DFT results

We ran r²SCAN+rVV10 on the etch step (*Ge)(*Si)Si(OH)2 + H2O(g) + H2O(g) → (*Si)Si(OH)3 + *GeH + H2O(g) (H2O breaking the Si-Ge back bond, with a second H2O as the proton's relay; once the site has reacted with 1 H2O) on Si0.5Ge0.5(100)-(2×1), with one H on each dimer atom (at the Si that starts bonded to O at 1.64, O at 1.65, Si at 2.36 and Ge at 2.40 Å, whose 2.40 Å bond breaks, 1.22 nm² cell) (remark: one random arrangement of the alloy; so low a frequency is only rough) and found that its ν_imag(TS) (lower bound) is 77 1/cm.

When the etch step (*CH2)(*O)2SiF + H(g) → (*CH2)(*O)SiHF + *O• (H• breaking the Si-O back bond, from the Si side; CH2 in place of one of the site's O neighbours) on α-cristobalite SiO2(101) with 4.9 single silanols per nm² (1.63 nm² cell) is calculated with r²SCAN+rVV10 (remark: the saddle may be that of another motion; so low a frequency is only rough), the ν_imag(TS) (lower bound) is 195 1/cm.